Simulation summary

crystal	space group	theory	theoretical Eg [eV]
PtAu5	P-62m, No. 189	HSE06	0.0